Simulation summary

fcc Ir Σ3(112)[1-10] symmetrical tilt grain boundary with Cu solute, solute swapped for an Ir atom 3.7 Å from the plane of the boundary, one per 0.72 nm² of boundary area by r²SCAN (remark: this method missed its lab check) → solute binding energy relative to a substitutional site in bulk Ir, negative if bound -0.22 eV